DFT results

formula	space group	system	functional	remark	result
tetragonal P42/nmc ZrO2 with La and W substituting 6.25% and 3.12% of the cations, respectively	-	zero stress, one Zr29La2WO64 special quasirandom structure (SQS)	DFT-PBEsol	the same calculation in r2SCAN+rVV10 missed its lab check	relative energy with respect to the ferroelectric Pca2_1 phase -7.8 meV per formula unit
2H-molybdenum disulfide	No. 194	substitutional Nb impurity at the Mo site adjacent to a substitutional N impurity at the S site, 2H polytype, at the measured lattice, charge -1, Cs symmetry, local vibrational mode: the 4th highest of 4, mostly of atoms other than the defect's N, in a phonon gap	DFT (r2SCAN)	-	kinetic energy distribution (KED) fraction for one niobium atom 2.03 Å from the defect's nitrogen 0.22; kinetic energy distribution (KED) fraction for one molybdenum atom 2.00 Å from the defect's nitrogen 0.20; kinetic energy distribution (KED) fraction for one molybdenum atom 2.01 Å from the defect's nitrogen 0.18
wurtzite GaN with Be on 12.5% of the cation sites and Ge on 12.5% of the cation sites	-	stress-free, one quasi-random Ga36Be6Ge6N48 cell	DFT-PBEsol	not checked against measurements	lattice parameter a 3.134 Å; cell parameter c 5.106 Å
hydrolytic cleavage of the germanium–oxygen bond of the GeO2 model compound Ge(OH)3-OGe(OH)3 by H2O in an aqueous medium	-	pure water, 2 explicit water molecules added, via the associative pathway	LC-ωPBE-D3(BJ)/SMD//B3LYP-D4	this method missed its lab check; the change with temperature is unreliable	log10 of the per-bond transition state theory rate in s⁻¹ at 80 °C in pure H2O 1.7; log10 of the per-bond transition state theory rate in s⁻¹ at 160 °C in pure H2O 1.7
indium zinc oxide (amorphous, 1 In per 2 Zn)	-	Zn atom (neighbours O at 1.90, 1.91 and 1.93 Å; nearest metal Zn at 2.97 Å; 2.21 Å from the defect) at an O vacancy (charge +2; the missing O was bonded to 3 In and 1 Zn; nearest metals In at 2.2 Å, Zn at 2.2 Å, In at 2.5 Å, In at 2.5 Å and Zn at 3.2 Å)	HSE06 ΔSCF on r²SCAN geometries	not checked against measurements; a learned potential made the glass; includes a lasting rearrangement of the glass; without the cell's charged background, about 0.2 eV higher per unit of positive charge	XPS chemical shift ΔEb of the Zn 2p level relative to its mean in the defect-free film 0.71 eV
titanium carbide	No. 225	substitutional La impurity at the Ti site	DFT (r2SCAN)	not checked against measurements	defect formation energy of dissolved La, chemical potentials fixed by bulk La and bulk Ti 7.50 eV
reaction Si2Cl6* → 2 SiCl3* on Co/Si-terminated CoSi(100) precovered with 3.4 PF3 per nm²	-	lateral cell area: 1.17 nm²	harmonic transition-state theory on r²SCAN+rVV10//rev-vdW-DF2	the same calculation in rev-vdW-DF2 missed its lab check on clean surfaces' barriers; the barrier may be far too high, as the path may not begin at the reactant's lowest pose; the slab's lower magnetic state isn't used; may be too fast, as any rise to the separated fragments isn't counted; further bonds break past the saddle	log10(k1/s⁻¹), forward step, T = 200 °C -8.7; log10(k1/s⁻¹), forward step, T = 300 °C -5.0; log10(k1/s⁻¹), forward step, T = 400 °C -2.4; log10 of the unblocked reaction probability per gas-surface encounter at 300 °C (no blocking by the layer) -12.9
reaction Ru(acac)2(CO)2* + O* → Ru(acac)2(CO)* + CO2* on Ru(0001) precovered with 5.0 O per nm²	-	1.59 nm² cell, acac: acetylacetonate	RPBE//rev-vdW-DF2	the barrier may be too low, as DFT didn't follow the whole path; DFT didn't follow the whole path	Ea relative to separately adsorbed reactants 1.61 eV
a-In–Ga–Zn–O with cation ratio In:Ga:Zn = 10:1:1	-	O atom (neighbours Ga at 1.85 Å (which has 4 O), Zn at 1.99 Å (4 O), In at 2.17 Å (6 O), In at 2.43 Å (4 O); 3.06 Å from the defect) at an O vacancy holding two H (charge 0; as two H on metals; the missing O was bonded to 3 In and 1 Ga; nearest metals Ga at 1.8 Å, In at 2.3 Å, In at 2.4 Å, In at 2.5 Å and In at 3.6 Å)	HSE06 ΔSCF on r²SCAN geometries	not checked against measurements; a learned potential made the glass; includes a lasting rearrangement of the glass	XPS chemical shift ΔEb of the O 1s level relative to its mean in the defect-free film 0.21 eV
HfO2(001) (monoclinic, aminated, 3.8 bridging NH2 + 3.8 bridging OH per nm²)	-	C atom (bonded to 2 O, and to O of the surface) of intact adsorbed CO2, surface coverage 0.95 nm⁻²	PBEsol ΔSCF on r²SCAN+rVV10 geometries	not checked against measurements; the surface is metastable, as it has a lower form; at best metastable, as a reacted form is lower; less sure, as electrons probably drifted into a level that the hole pulls down	XPS chemical shift of C 1s vs. C bonded to 2 O in CO2(g) -3.99 eV
GaN (P63mc) with Al on 2.78% of the Ga sites (1.2×10²¹ cm⁻³)	-	periodic array of neutral dopants, at the undoped r2SCAN lattice, no spin-orbit coupling	TASK on r²SCAN geometries	the same calculation in HSE06 missed its lab check	calculated doped-minus-undoped band gap difference using the host-like band edges 0.051 eV
tetragonal strontium titanate	No. 140	substitutional Au impurity at the Ti site, charge -2, spin 1/2, about C1 symmetry, nucleus: Ti with 6 O at 1.84 to 2.07 Å, 3.87 Å from the atom with the most spin	PBEsol on HSE06 geometries	hardly checked against measurements for such a metal; this charge is never the stable one; some of the distortion may be the host's own	⁴⁷Ti Fermi contact term a_iso -5.56 MHz; A_dip(⁴⁷Ti) (A∥ = A_iso + 2A_dip) -1.47 MHz
aqueous oxidation of the Si-C bond in SiF3-CH2SiH3, a cluster model of SiC or SiCO, by H2SO5	-	nonconcerted oxidation, 3 additional explicit H₂O, 1 M preformed etchant complex	r²SCAN-D4/SMD//B3LYP-D4	this method missed its lab check; B3LYP-D4 and ωB97M-V disagree, so the saddle may be misplaced	ΔG‡ at 25 °C (maximum rise in G from the reactants or any prior minimum) 86.3 kJ/mol; log10 of the reaction rate per bond in 1/s from the Eyring equation at 25 °C with the preassociated etchant complex at 1 M -2.3
a-In–Ga–Zn–O with cation ratio In:Ga:Zn = 5:1:3	-	In atom (with a share of the trapped electrons; neighbours O at 2.14, 2.23, 2.23 and 2.32 Å; nearest metal In at 2.97 Å; 1.98 Å from the defect) at an O vacancy holding one H (charge -1; as H on metal; the missing O was bonded to 3 In and 1 Zn; nearest metals In at 1.6 Å, In at 2.0 Å, Zn at 2.1 Å, In at 2.7 Å and In at 3.4 Å)	LAK on r²SCAN geometries	such values missed their lab check, which had only other elements; a learned potential made the glass; it may ionize in a larger cell; metals trap two of the electrons, and in HSE06 such forms are almost never as stable as charge +1	indium-115 quadrupolar coupling C_Q 279 MHz; quadrupolar asymmetry 0.39
CuCl2 (001)	-	reaction Cu(PF3)* + 2 Cl* → Cu vacancy + CuCl2(PF3)(g) at a top Cu atom (originally bonded to 4 Cl), A = 1.67 nm² per surface cell	r²SCAN+rVV10	not checked against measurements; a lower magnetic state may exist; a state may be metastable	energy required for desorption of the etch product 2.36 eV
diffusion of B along the Ru(0001)–TiN(111) coincidence boundary, TiN being Ti-terminated	-	16:13 coincidence cell, rotation angle 13.9°, TiN strained by 0.3% and 0.3%	RPBE	the same calculation in r2SCAN missed its lab check; an idealized interface	segregation energy, E_seg, with respect to the most stable bulk site in Ru (negative for attraction) -1.01 eV